Computed values

r2SCAN+rVV10 run on AgP₂BiSe₆ (space group #148), two-dimensional structure, 1 layer (remark: doubtful) finished: harmonic mean of the directional hole effective masses = 0.989 m_0
HSE06 run on CsSrSb (space group #129) finished: harmonic mean of the directional hole effective masses = 1.035 m_0, modulus of rigidity (Hill average) = 7.55 GPa, VRH Young's modulus = 19.53 GPa, elastic stiffness constant C11 = 31.56 GPa, elastic stiffness constant C12 = 4.30 GPa, elastic stiffness constant C13 = 11.27 GPa
LDA run on Cs₂KMoBrCl₅ (space group #107) finished: harmonic mean of the directional hole effective masses = 3.074 m_0, highest spin magnetic moment among all atomic sites = 2.340 μ_B
MVS run on In3GaTeSe3 (space group Pm), sheet, 2 layers finished: harmonic mean of the directional hole effective masses = 5.008 m_0
PBEsol run on NaHCl₂ (space group #58) finished: harmonic mean of the directional hole effective masses = 1.360 m_0
PBEsol run on Ba₂Ca₂Bi₂S (space group #69) (remark: doubtful) finished: harmonic mean of the directional hole effective masses = 0.169 m_0
r2SCAN run on Bi₃SbSi₆S₁₈ (space group #143) (remark: doubtful) finished: harmonic mean of the directional hole effective masses = 1.284 m_0
PBEsol+SOC run on Cs₂H₂SSe (space group #2) finished: harmonic mean of the directional hole effective masses = 0.974 m_0
PBEsol run on SrAu₂SnSe₄ (space group #23) finished: harmonic mean of the directional hole effective masses = 0.445 m_0
PBEsol run on CsRbSn₄Br₁₀ (space group #97) finished: harmonic mean of the directional hole effective masses = 1.483 m_0, excess enthalpy over a mechanical mixture of I4/mcm RbSn₂Br₅ and I4/mcm CsSn₂Br₅ = 0.620 meV atom⁻¹
HSE06 run on Fe8Si7Ge (space group R3) (remark: doubtful) finished: harmonic mean of the directional hole effective masses = 1.536 m_0
HSE06 run on RbLiMoO₄ (space group #173) (remark: doubtful) finished: harmonic mean of the directional hole effective masses = 4.864 m_0
LDA run on CuAg₃Al₄O₈ (space group #166) finished: harmonic mean of the directional hole effective masses = 0.934 m_0
HSEsol run on Na₂CdSiSe₄ (space group #121) finished: harmonic mean of the directional hole effective masses = 0.870 m_0
r2SCAN run on Mo₂S₂SeTe (space group #6), two-dimensional structure, 1 layer (remark: doubtful) finished: harmonic mean of the directional hole effective masses = 0.649 m_0
r2SCAN run on LiCuAg₂ZrSe₄ (space group #111) finished: harmonic mean of the directional hole effective masses = 0.808 m_0
r2SCAN run on Cd₃Zn₃S₂Te₄ (space group #6) finished: harmonic mean of the directional hole effective masses = 0.277 m_0
TASK run on MgTe (space group #36) finished: harmonic mean of the directional hole effective masses = 0.617 m_0
HSE06 run on Na₄Zn₂TiSnS₂Se₆ (space group #8) (remark: doubtful) finished: harmonic mean of the directional hole effective masses = 1.008 m_0
PBEsol run on Al₄SnGeTe₂ (space group #82) finished: harmonic mean of the directional hole effective masses = 0.183 m_0, excess enthalpy over a mechanical mixture of I4̄2d Al₂GeTe and I4̄2d Al₂SnTe = 6.037 meV atom⁻¹
GAM run on Cs₈K₂Cu₂O₄TeS (space group #139) (remark: doubtful) finished: harmonic mean of the directional hole effective masses = 2.320 m_0
r2SCAN run on Mg₃ZnW₄O₁₆ (space group #5) finished: harmonic mean of the directional hole effective masses = 2.447 m_0, excess enthalpy over a mechanical mixture of P2/c ZnWO₄ and P2/c MgWO₄ = -0.253 meV atom⁻¹
SCAN+rVV10 run on K₂PdTe₂ (space group #36) finished: harmonic mean of the directional hole effective masses = 1.410 m_0
BEEF-vdW run on AlGaGe2S6 (space group P312) finished: harmonic mean of the directional hole effective masses = 1.139 m_0, median of the energy distribution of optical transitions = 5.410 eV
PBEsol+D3 run on Mg₂Ge₂PSb₃ (space group #5) finished: harmonic mean of the directional hole effective masses = 0.108 m_0
r2SCAN run on MgCu₂SiS₄ (space group #121) finished: harmonic mean of the directional hole effective masses = 0.754 m_0
rVV10 run on Tl₂ReBr₆ (space group #12), two-dimensional structure, 1 layer (remark: not the ground state) finished: harmonic mean of the directional hole effective masses = 1.910 m_0, highest spin magnetic moment among all atomic sites = 2.081 μ_B
r2SCAN+D3(BJ) run on Al₄Se₃SCl₄ (space group #156) finished: harmonic mean of the directional hole effective masses = 1.285 m_0, modulus of rigidity (Hill average) = 14.58 GPa, VRH Young's modulus = 36.75 GPa, elastic stiffness constant C11 = 84.02 GPa, elastic stiffness constant C12 = 24.87 GPa, elastic stiffness constant C13 = 5.63 GPa
PBEsol run on KInIBr₂ (space group #1) finished: harmonic mean of the directional hole effective masses = 0.603 m_0, excess enthalpy over a mechanical mixture of R3 KInI₃ and R3 KInBr₃ = 3.317 meV atom⁻¹
r2SCAN run on TaNbO₅ (space group #8) (remark: doubtful: it relaxed to a cell whose proportions differ from the given one's by over 8%) finished: harmonic mean of the directional hole effective masses = 1.248 m_0, modulus of rigidity (Hill average) = 24.34 GPa, VRH Young's modulus = 64.80 GPa, excess enthalpy over a mechanical mixture of C2/m Nb₂O₅ and C2/m Ta₂O₅ = 1.989 meV atom⁻¹, ν_VRH = 0.331, vL (polycrystal) = 4.458 km/s
r2SCAN+rVV10 run on CaPb₂Br₆ (space group #12), two-dimensional structure, 1 layer finished: harmonic mean of the directional hole effective masses = 1.963 m_0
PBEsol run on Y₄Cu₄O₄Se₃S (space group #107) finished: harmonic mean of the directional hole effective masses = 0.575 m_0, modulus of rigidity (Hill average) = 41.92 GPa, VRH Young's modulus = 109.5 GPa, highest zone-center phonon frequency of the computed cell = 595.1 1/cm, excess enthalpy over a mechanical mixture of P4/nmm YCuOSe and P4/nmm YCuOS = 1.320 meV atom⁻¹, ν_VRH = 0.306